First-principles data

At the r²SCAN level, the (010) surface of Cd2HgS2Se in Imm2 (8.4 Å film) shows an E$_{surf}$ of 0.33 J/m^2.
According to SevenNet-l3i5 (machine-learned potential), the (110) surface plane of AlCoRh$_2$ in Fm$\bar{3}$m (6.3 Å thick) has an E$_{surf}$ of 1.94 J/m^2.
At the HSE level, the (010) surface plane of ordered Bi$_2$Se$_{0.5}$Te$_{2.5}$ in C2/m (8.7 Å thick) (remark: doubtful: it includes the strain energy of another functional's geometry) shows an E$_{surf}$ of 0.22 J/m^2.
At the SOGGA level, the (100) surface plane of Fe$_2$GePY in I4mm (5.8 Å thick) (remark: doubtful: it includes the strain energy of another functional's geometry) shows an E$_{surf}$ of 2.43 J/m^2.